Simulation summary

reaction Rh(EtCp)(CO)2(g) + 0.4565 (CH3)3CNH2(g) → Rh(s) + 1.196 cyclo[C(CHCH3)CHCHCHCH](g) + 2 HCHO(g) + 0.4565 HCN(g) | ωB97M(2) with measured sublimation enthalpies (remark: the same calculation in ωB97M-V missed its lab check) | ΔH(298 K) of reaction 3.85 eV
reaction Ti(N(CH3)2)2Cl2(g) + 4 SiH3N(CH3)2(g) → TiSi2(s) + 6 CH3NCH2(g) + 2 SiH3Cl(g) + 6 H2(g) | CCSD(T) with measured sublimation enthalpies and rev-vdW-DF2's formation energy of the solid | ΔH(298 K) of reaction 7.35 eV
reaction Ni(iPr-dad)2(g) + 1/2 CH3OH(g) + 12 O2(g) → Ni(s) + 12 CO2(g) + 4 HCN(g) + 1/2 CO(g) + 15 H2(g), iPr-dad: 1,4-diisopropyl-1,4-diazabutadiene | ωB97M(2) with measured sublimation enthalpies (remark: the same calculation in ωB97M-V missed its lab check) | ΔH(298 K) of reaction -41.77 eV
reaction WOCl4(g) + 1/2 (CH3)2NNH2(g) → W(s) + CO(g) + 1/2 N2(g) + 4 HCl(g) | CCSD(T) with measured sublimation enthalpies | ΔH(298 K) of reaction 1.52 eV
reaction 3 MoO2Br2(g) + 4 SiH4(g) → Mo(s) + 2 MoOBr3(g) + 4 SiO(g) + 8 H2(g) | CCSD(T) with measured sublimation enthalpies | ΔH(298 K) of reaction 4.23 eV